With GGA-PBEsol, we obtain for Cd2HgSSe2 (Imm2) a ΔH_f of -0.46 eV atom⁻¹.
With rev-vdW-DF2, we obtain for cobalt(III) chloride (CoCl₃) (P6₃/mcm) a ΔH_f of -0.77 eV atom⁻¹.
Calculations on LuGaO₃ (R3c) with GGA-PBEsol yield a ΔH_f of -2.87 eV atom⁻¹.
Calculations on an isolated sheet of Ta₂Se₃S with GGA-PBE (remark: doubtful: it includes the strain energy of another functional's geometry) yield a ΔH_f of -0.87 eV atom⁻¹.
With DFT-LDA, we obtain for Ir2P (Fm-3m) (remark: doubtful: it includes the strain energy of another functional's geometry) a ΔH_f of -0.37 eV atom⁻¹.
Calculations on θ-Al₂Cu with r²SCAN yield a ΔH_f of -0.16 eV atom⁻¹. As measured, it has a formation enthalpy of -9.75 kcal/mol (298 K).
Calculations on Sr₆CaLa₇ (Pm) with PET-OMAD-S (machine-learned potential) yield a ΔH_f of 0.14 eV atom⁻¹.
With DFT-LDA, we obtain for Al2PAs (P-4m2) (remark: doubtful: it includes the strain energy of another functional's geometry) a ΔH_f of -0.55 eV atom⁻¹.
Calculations on CdHgZn₂Se₄ (Pm) with GGA-PBEsol yield a ΔH_f of -0.50 eV atom⁻¹.
With r²SCAN, we obtain for Pb₂SSe (P4/nmm) a ΔH_f of -0.67 eV atom⁻¹.
Calculations on Ti₂Sn₂MoSe₁₀ (C2) with PET-MAD-S 1.6 (machine-learned potential) (remark: doubtful: it includes the strain energy of another functional's geometry) yield a ΔH_f of -0.72 eV atom⁻¹.
Calculations on CdSiBi₂ (I-42d) with GGA-PBEsol yield a ΔH_f of 0.25 eV atom⁻¹.
Calculations on an isolated sheet of Hf₂TiSe₆ (C2/m) (1L) with r²SCAN+D3(BJ) yield a ΔH_f of -1.38 eV atom⁻¹.
With GGA-PBE, we obtain for PdPt3Al3Ge (P1) (remark: doubtful: it includes the strain energy of another functional's geometry) a ΔH_f of -0.82 eV atom⁻¹.
Calculations on Pb8TeSSe6 (P2/m) with r²SCAN yield a ΔH_f of -0.65 eV atom⁻¹.
Calculations on MnFeNi (P3m1) with DFT-LDA (remark: doubtful: it includes the strain energy of another functional's geometry) yield a ΔH_f of -0.02 eV atom⁻¹.
Calculations on Pb2TiVO6 (P4/mmm) with DFT-LDA yield a ΔH_f of -2.46 eV atom⁻¹.
With GGA-PBEsol, we obtain for Ag₄Cu₃Al (Pmm2) a ΔH_f of 0.00 eV atom⁻¹.
With GGA-PBEsol, we obtain for lanthanum copper oxytelluride (LaCuOTe) (P4/nmm) a ΔH_f of -1.94 eV atom⁻¹.
With GGA-PBEsol, we obtain for Cs₂PbSnI₄Br₂ (Pmmm) a ΔH_f of -1.22 eV atom⁻¹.
With SevenNet-l3i5 (machine-learned potential), we obtain for Zr₂GeSiO₈ (I-4) a ΔH_f of -2.75 eV atom⁻¹.
Calculations on Sr₃CrN₃ (P6₃/m) with MACE-MPA-0 (machine-learned potential) yield a ΔH_f of -0.88 eV atom⁻¹.
Calculations on TaNiB2 (Pnma) with MACE-MPA-0 (machine-learned potential) yield a ΔH_f of -0.65 eV atom⁻¹.
With GGA-PBEsol, we obtain for Cd₂HfZrO₆ (R3) a ΔH_f of -2.57 eV atom⁻¹.
Calculations on RhTe2 (Pa-3) with MACE-MPA-0 (machine-learned potential) yield a ΔH_f of -0.45 eV atom⁻¹.
With PBE+D3(BJ), we obtain for an isolated sheet of 1T-niobium diselenide (1L) a ΔH_f of -0.70 eV atom⁻¹.
With GGA-PBE, we obtain for MgCd₂ZnTe₄ (Cm) a ΔH_f of -0.55 eV atom⁻¹.
With PET-OMat-S (machine-learned potential), we obtain for LuLaTe₆ (Amm2) (remark: doubtful: it includes the strain energy of another functional's geometry) a ΔH_f of -0.92 eV atom⁻¹.
Calculations on Ru2Pt5Ge2Si2 (P3m1) with MACE-MPA-0 (machine-learned potential) yield a ΔH_f of -0.31 eV atom⁻¹.
With rSCAN, we obtain for PbGe₂ (P-6m2) (remark: doubtful: it includes the strain energy of another functional's geometry) a ΔH_f of 0.23 eV atom⁻¹.
With GGA-PBE, we obtain for Mg₄ZnO₅ (C2/m) (remark: doubtful: it includes the strain energy of another functional's geometry) a ΔH_f of -2.47 eV atom⁻¹.
Calculations on cubic cesium tin chloride with optB88-vdW yield a ΔH_f of -1.67 eV atom⁻¹.